{"formula": "amorphous-phase InGaZnO4", "case": "In atom (bonded to 5 O; to 6 O without the defect; 3.64 Å from the defect) at interstitial H (charge +1; as a hydroxyl; nearest metals Zn at 2.3 Å, In at 2.5 Å, In at 2.6 Å, Ga at 2.8 Å and Zn at 3.0 Å)", "xc": "r²SCAN", "remark": "not checked against measurements; a learned potential made the glass; without the cell's charged background, about 0.2 eV higher per unit of positive charge; with the core hole its sign may differ", "initial-state contribution to the In 1s binding energy shift from the average over In atoms in the defect-free film [eV]": -0.28, "defect-induced initial-state shift in the In 1s binding energy of the same atom [eV]": -0.01}
{"formula": "In-Ga-O in the amorphous phase (In:Ga at. ratio 3:1)", "case": "In atom (bonded to 5 O; to 6 O without the defect; 2.96 Å from the defect) at interstitial H (charge -1; as a hydroxyl; nearest metals In at 2.5 Å, In at 2.5 Å, In at 2.8 Å, In at 3.0 Å and In at 3.1 Å)", "xc": "r²SCAN", "remark": "not checked against measurements; a learned potential made the glass; it may ionize in a larger cell; metals trap two of the electrons, and in HSE06 such forms are almost never as stable as charge +1; includes a lasting rearrangement of the glass; without the cell's charged background, about 0.2 eV higher per unit of positive charge; with the core hole its sign may differ", "initial-state contribution to the In 1s binding energy shift from the average over In atoms in the defect-free film [eV]": 0.30, "defect-induced initial-state shift in the In 1s binding energy of the same atom [eV]": 0.24}
{"formula": "amorphous indium gallium zinc oxide with an atomic ratio of In:Ga:Zn = 1:2:1", "case": "In atom (bonded to 6 O; 3.13 Å from the defect) at interstitial H (charge -1; as H on metal; nearest metals Zn at 1.6 Å, Ga at 1.8 Å, In at 3.1 Å, Ga at 3.2 Å and Ga at 3.2 Å)", "xc": "r²SCAN", "remark": "not checked against measurements; a learned potential made the glass; usually not the lowest form at this charge; without the cell's charged background, about 0.2 eV higher per unit of positive charge; with the core hole its sign may differ", "initial-state contribution to the In 1s binding energy shift from the average over In atoms in the defect-free film [eV]": -0.12, "defect-induced initial-state shift in the In 1s binding energy of the same atom [eV]": -0.08}
{"formula": "amorphous In-Ga-Zn oxide (In:Ga:Zn = 3:1:2)", "case": "In atom (bonded to 5 O; to 4 O without the defect; 3.71 Å from the defect) at an O vacancy holding one H (charge +1; as H on metal; the missing O was bonded to 3 In; nearest metals In at 2.0 Å, In at 2.3 Å, In at 2.5 Å, Zn at 3.6 Å and In at 3.7 Å)", "xc": "r²SCAN", "remark": "not checked against measurements; a learned potential made the glass; without the cell's charged background, about 0.2 eV higher per unit of positive charge; with the core hole its sign may differ", "initial-state contribution to the In 1s binding energy shift from the average over In atoms in the defect-free film [eV]": -0.49, "defect-induced initial-state shift in the In 1s binding energy of the same atom [eV]": -0.57}
{"formula": "amorphous indium gallium zinc oxide with an atomic ratio of In:Ga:Zn = 3:1:1", "case": "In atom (bonded to 5 O; 3.97 Å from the defect) at an O vacancy (charge +2; the missing O was bonded to 2 In and 2 Zn; nearest metals Zn at 2.2 Å, In at 2.4 Å, In at 2.5 Å, Zn at 2.7 Å and Ga at 3.4 Å)", "xc": "r²SCAN", "remark": "not checked against measurements; a learned potential made the glass; without the cell's charged background, about 0.2 eV higher per unit of positive charge; with the core hole its sign may differ", "initial-state contribution to the In 1s binding energy shift from the average over In atoms in the defect-free film [eV]": 0.02, "defect-induced initial-state shift in the In 1s binding energy of the same atom [eV]": 0.05}
{"formula": "amorphous indium gallium zinc oxide with an atomic ratio of In:Ga:Zn = 4:2:3", "case": "In atom (neighbours O at 2.08, 2.08, 2.16, 2.19 and 2.22 Å; nearest metal In at 3.07 Å), sample 1, generated by quenching, no defect introduced", "xc": "r²SCAN", "remark": "not checked against measurements; a learned potential made the glass", "initial-state contribution to the In 1s binding energy shift from the average over In atoms in the defect-free film [eV]": 0.22}
{"formula": "In-Zn-O in the amorphous phase (In:Zn at. ratio 1:1)", "case": "In atom (bonded to 5 O and 1 H; to 5 O without the defect; 2.08 Å from the defect) at an O vacancy holding one H (charge +1; as H on metal; the missing O was bonded to 4 In; nearest metals In at 2.1 Å, In at 2.2 Å, In at 2.2 Å, In at 2.4 Å and Zn at 3.5 Å)", "xc": "r²SCAN", "remark": "not checked against measurements; a learned potential made the glass; without the cell's charged background, about 0.2 eV higher per unit of positive charge; with the core hole its sign may differ", "initial-state contribution to the In 1s binding energy shift from the average over In atoms in the defect-free film [eV]": 0.32, "defect-induced initial-state shift in the In 1s binding energy of the same atom [eV]": 0.21}
{"formula": "amorphous In-Ga-Zn oxide (In:Ga:Zn = 5:1:3)", "case": "In atom (neighbours O at 2.07, 2.18, 2.19, 2.29 and 2.47 Å; H at 1.83 Å; nearest metal Zn at 2.86 Å; 1.83 Å from the defect) at interstitial H (charge -1; as H on metal; nearest metals In at 1.8 Å, Zn at 1.9 Å, In at 2.3 Å, Ga at 2.5 Å and Zn at 3.4 Å)", "xc": "r²SCAN", "remark": "not checked against measurements; a learned potential made the glass; usually not the lowest form at this charge; without the cell's charged background, about 0.2 eV higher per unit of positive charge; with the core hole its sign may differ", "initial-state contribution to the In 1s binding energy shift from the average over In atoms in the defect-free film [eV]": 0.19, "defect-induced initial-state shift in the In 1s binding energy of the same atom [eV]": -0.19}
{"formula": "In-Ga-O in the amorphous phase (In:Ga at. ratio 1:1)", "case": "In atom (neighbours O at 2.10, 2.10, 2.11, 2.12 and 2.15 Å; nearest metal In at 3.12 Å), sample 2, generated by quenching, no defect introduced", "xc": "r²SCAN", "remark": "not checked against measurements; a learned potential made the glass", "initial-state contribution to the In 1s binding energy shift from the average over In atoms in the defect-free film [eV]": 0.15}
{"formula": "amorphous In-Ga-Zn oxide (In:Ga:Zn = 2:2:1)", "case": "In atom (bonded to 5 O; 2.35 Å from the defect) at interstitial H (charge +1; as a hydroxyl; nearest metals In at 2.3 Å, In at 2.6 Å, In at 2.7 Å, In at 2.7 Å and Ga at 3.0 Å)", "xc": "r²SCAN", "remark": "not checked against measurements; a learned potential made the glass; includes a lasting rearrangement of the glass; without the cell's charged background, about 0.2 eV higher per unit of positive charge; with the core hole its sign may differ", "initial-state contribution to the In 1s binding energy shift from the average over In atoms in the defect-free film [eV]": 0.28, "defect-induced initial-state shift in the In 1s binding energy of the same atom [eV]": 0.01}
{"formula": "amorphous indium gallium zinc oxide with an atomic ratio of In:Ga:Zn = 2:1:1", "case": "In atom (bonded to 6 O; 2.71 Å from the defect) at interstitial H (charge -1; as H on metal; nearest metals In at 1.8 Å, Ga at 2.6 Å, Zn at 2.7 Å, Zn at 2.7 Å and In at 2.7 Å)", "xc": "r²SCAN", "remark": "not checked against measurements; a learned potential made the glass; usually not the lowest form at this charge; includes a lasting rearrangement of the glass; without the cell's charged background, about 0.2 eV higher per unit of positive charge; with the core hole its sign may differ", "initial-state contribution to the In 1s binding energy shift from the average over In atoms in the defect-free film [eV]": -0.48, "defect-induced initial-state shift in the In 1s binding energy of the same atom [eV]": -0.11}
{"formula": "amorphous indium gallium zinc oxide with an atomic ratio of In:Ga:Zn = 10:1:1", "case": "In atom (bonded to 5 O; to 6 O without the defect; 2.37 Å from the defect) at an O vacancy holding one H (charge -1; as H on metal; the missing O was bonded to 3 In; nearest metals In at 2.1 Å, In at 2.2 Å, In at 2.4 Å, Ga at 2.9 Å and In at 3.5 Å)", "xc": "r²SCAN", "remark": "not checked against measurements; a learned potential made the glass; it may ionize in a larger cell; metals trap two of the electrons, and in HSE06 such forms are almost never as stable as charge +1; includes a lasting rearrangement of the glass; without the cell's charged background, about 0.2 eV higher per unit of positive charge; with the core hole its sign may differ", "initial-state contribution to the In 1s binding energy shift from the average over In atoms in the defect-free film [eV]": -0.16, "defect-induced initial-state shift in the In 1s binding energy of the same atom [eV]": 0.57}
{"formula": "In-Ga-O in the amorphous phase (In:Ga at. ratio 1:2)", "case": "In atom (bonded to 5 O; 3.86 Å from the defect) at an O vacancy (charge 0; the missing O was bonded to 4 In; nearest metals In at 1.9 Å, In at 2.1 Å, In at 2.2 Å, Ga at 3.3 Å and In at 3.6 Å)", "xc": "r²SCAN", "remark": "not checked against measurements; a learned potential made the glass; with the core hole its sign may differ", "initial-state contribution to the In 1s binding energy shift from the average over In atoms in the defect-free film [eV]": -0.13, "defect-induced initial-state shift in the In 1s binding energy of the same atom [eV]": -0.12}
{"formula": "amorphous indium gallium zinc oxide with an atomic ratio of In:Ga:Zn = 2:1:2", "case": "In atom (neighbours O at 2.11, 2.18, 2.18, 2.39, 2.40 and 2.44 Å; nearest metal Zn at 3.06 Å; 2.57 Å from the defect) at an O vacancy (charge +2; the missing O was bonded to 2 In, 1 Ga and 1 Zn; nearest metals Ga at 2.1 Å, Zn at 2.4 Å, In at 2.4 Å, In at 2.6 Å and Ga at 3.2 Å)", "xc": "r²SCAN", "remark": "not checked against measurements; a learned potential made the glass; without the cell's charged background, about 0.2 eV higher per unit of positive charge; with the core hole its sign may differ", "initial-state contribution to the In 1s binding energy shift from the average over In atoms in the defect-free film [eV]": 0.96, "defect-induced initial-state shift in the In 1s binding energy of the same atom [eV]": 0.49}
{"formula": "In-Zn-O in the amorphous phase (In:Zn at. ratio 1:2)", "case": "In atom (bonded to 6 O; 3.83 Å from the defect) at an O vacancy (charge +2; the missing O was bonded to 3 In and 2 Zn; nearest metals Zn at 2.2 Å, In at 2.4 Å, In at 2.4 Å, Zn at 2.4 Å and In at 2.6 Å)", "xc": "r²SCAN", "remark": "not checked against measurements; a learned potential made the glass; without the cell's charged background, about 0.2 eV higher per unit of positive charge; with the core hole its sign may differ", "initial-state contribution to the In 1s binding energy shift from the average over In atoms in the defect-free film [eV]": -0.21, "defect-induced initial-state shift in the In 1s binding energy of the same atom [eV]": 0.17}
{"formula": "In-Ga-O in the amorphous phase (In:Ga at. ratio 1:5)", "case": "In atom (bonded to 5 O; 3.74 Å from the defect) at interstitial H (charge +1; as a hydroxyl; nearest metals Ga at 2.5 Å, Ga at 2.5 Å, Ga at 2.7 Å, Ga at 2.8 Å and Ga at 3.1 Å)", "xc": "r²SCAN", "remark": "not checked against measurements; a learned potential made the glass; without the cell's charged background, about 0.2 eV higher per unit of positive charge; with the core hole its sign may differ", "initial-state contribution to the In 1s binding energy shift from the average over In atoms in the defect-free film [eV]": 0.46, "defect-induced initial-state shift in the In 1s binding energy of the same atom [eV]": 0.10}
{"formula": "amorphous indium gallium zinc oxide with an atomic ratio of In:Ga:Zn = 4:1:1", "case": "In atom (bonded to 6 O; 3.96 Å from the defect) at an O vacancy (charge 0; the missing O was bonded to 3 In and 1 Zn; nearest metals In at 1.9 Å, In at 2.0 Å, In at 2.4 Å, Zn at 2.7 Å and Ga at 3.6 Å)", "xc": "r²SCAN", "remark": "not checked against measurements; a learned potential made the glass; it may ionize in a larger cell; with the core hole its sign may differ", "initial-state contribution to the In 1s binding energy shift from the average over In atoms in the defect-free film [eV]": -0.13, "defect-induced initial-state shift in the In 1s binding energy of the same atom [eV]": -0.01}
{"formula": "amorphous In-Ga-Zn oxide (In:Ga:Zn = 2:3:1)", "case": "In atom (bonded to 5 O; 3.79 Å from the defect) at an O vacancy (charge 0; the missing O was bonded to 1 In and 2 Ga; nearest metals Ga at 1.4 Å, Ga at 1.7 Å, In at 2.3 Å, Ga at 3.5 Å and Zn at 3.6 Å)", "xc": "r²SCAN", "remark": "not checked against measurements; a learned potential made the glass; with the core hole its sign may differ", "initial-state contribution to the In 1s binding energy shift from the average over In atoms in the defect-free film [eV]": -0.02, "defect-induced initial-state shift in the In 1s binding energy of the same atom [eV]": -0.04}